Crystal & Space group & Case & Theory & Remark & Result \\
\hline
Ag4Mg5Al & P4/mmm & - & r²SCAN & doubtful & electronic DOS in a window of about ±0.2 eV centered on the Fermi energy 0.294 states/eV per atom \\
Pt2AgAuGa4 & Pm & +1% biaxial strain in the (010) plane & PBEsol & - & electronic DOS in a window of about ±0.2 eV centered on the Fermi energy 0.248 states/eV per atom; strain energy per atom 1.192 meV/atom; half-trace of the in-plane stress tensor (compression negative) 1.091 GPa \\
BeSn2ZnTe4 & C2/m & - & HSE06 & - & electronic DOS in a window of about ±0.2 eV centered on the Fermi energy 0.192 states/eV per atom \\
Zr6CO2 & P-31m & on the lattice of Ti6CO2 & r²SCAN & - & electronic DOS in a window of about ±0.2 eV centered on the Fermi energy 0.764 states/eV per atom \\
Hf3MoCo2Ge3 & Amm2 & - & HSE06 & - & electronic DOS in a window of about ±0.2 eV centered on the Fermi energy 0.298 states/eV per atom; VRH shear modulus G 103.2 GPa; Young's modulus (Voigt–Reuss–Hill average) 260.6 GPa; Poisson's ratio νH in the Hill approximation 0.263; longitudinal sound speed in the polycrystalline material 5.294 km s⁻¹; vt (polycrystal) 3.003 km s⁻¹ \\
WAl8 & I4/mmm & biaxial ε∥ = +1%, (001) plane & rev-vdW-DF2 & - & electronic DOS in a window of about ±0.2 eV centered on the Fermi energy 0.485 states/eV per atom \\
ZnY2Pd3 & P4/mmm & - & HSE06 & doubtful: the k-mesh, or the interpolation on it, may be too coarse & electronic DOS in a window of about ±0.2 eV centered on the Fermi energy 0.494 states/eV per atom \\
NbNi2Si2 & I4/mmm & - & r2SCAN+SOC & - & electronic DOS in a window of about ±0.2 eV centered on the Fermi energy 0.524 states/eV per atom \\
Sc2MnMoO6 & R3 & - & PBEsol & doubtful & electronic DOS in a window of about ±0.2 eV centered on the Fermi energy 0.424 states/eV per atom; spin polarisation in the vicinity of the Fermi level -98.40 %; largest atomic spin magnetic moment 3.991 Bohr magnetons \\
Nb6Mo & C2/m & - & TASK & - & electronic DOS in a window of about ±0.2 eV centered on the Fermi energy 1.111 states/eV per atom \\
Mg2ScAs2 & P-3m1 & -2% biaxial strain in the (10-10) plane & rVV10 & - & electronic DOS in a window of about ±0.2 eV centered on the Fermi energy 0.487 states/eV per atom; strain energy per atom 5.465 meV/atom; half-trace of the in-plane stress tensor (compression negative) -2.096 GPa \\
Hf5TaSiC3 & P3m1 & - & revTPSS & - & electronic DOS in a window of about ±0.2 eV centered on the Fermi energy 0.487 states/eV per atom \\
In3Ba2SrAsSb2 & Amm2 & - & PBEsol & - & electronic DOS in a window of about ±0.2 eV centered on the Fermi energy 0.487 states/eV per atom \\
Ni2B & I4/mcm & +1% uniaxial strain along [001] & HSEsol & - & electronic DOS in a window of about ±0.2 eV centered on the Fermi energy 0.363 states/eV per atom \\
NbMo6 & Fmmm & - & HSE06 & - & electronic DOS in a window of about ±0.2 eV centered on the Fermi energy 0.419 states/eV per atom \\
Nb3ZnIn2 & P4/mmm & at p = 9 GPa & r²SCAN & doubtful & electronic DOS in a window of about ±0.2 eV centered on the Fermi energy 0.370 states/eV per atom \\
La2MnCo3P4 & P-4m2 & - & LDA & - & electronic DOS in a window of about ±0.2 eV centered on the Fermi energy 0.552 states/eV per atom \\
Sc4As2SbSe & P2/m & +3.6% (001) biaxial strain, out-of-plane dimension fixed & PBEsol & - & electronic DOS in a window of about ±0.2 eV centered on the Fermi energy 0.319 states/eV per atom; strain energy per atom 30.66 meV/atom; half-trace of the in-plane stress tensor (compression negative) 6.160 GPa \\
Mn2NiSn & P4/mmm & - & r²SCAN & - & electronic DOS in a window of about ±0.2 eV centered on the Fermi energy 0.455 states/eV per atom; average band velocity magnitude at EF 5.926 10⁵ m/s; spin polarisation in the vicinity of the Fermi level -12.63 %; largest atomic spin magnetic moment 3.918 Bohr magnetons \\
U3Si2C2 & I4/mmm & - & PBEsol+SOC & - & electronic DOS in a window of about ±0.2 eV centered on the Fermi energy 1.908 states/eV per atom; largest atomic spin magnetic moment 1.071 Bohr magnetons; maximum absolute m_orb over all atomic sites 0.574 Bohr magnetons \\
Ti4C2PSe & P-6m2 & - & r2SCAN+SOC & - & electronic DOS in a window of about ±0.2 eV centered on the Fermi energy 0.393 states/eV per atom \\
Pt5Cu & Cmmm & - & r²SCAN & - & electronic DOS in a window of about ±0.2 eV centered on the Fermi energy 0.939 states/eV per atom \\
V2CrS4Se2 & P3m1 & biaxial ε∥ = +0.75%, (0001) plane & r2SCAN+rVV10 & - & electronic DOS in a window of about ±0.2 eV centered on the Fermi energy 0.337 states/eV per atom; spin polarisation in the vicinity of the Fermi level 19.45 %; largest atomic spin magnetic moment 2.364 Bohr magnetons \\
Hf4B3C & Pm-3m & - & r2SCAN-L & - & electronic DOS in a window of about ±0.2 eV centered on the Fermi energy 0.475 states/eV per atom \\